compound & space group & theory & interband ε2 (3 eV) & interband ε2 (5 eV) \\
\hline
Hf$_4$Se & I-42d & DFT (r2SCAN) & 16 & 8.5 \\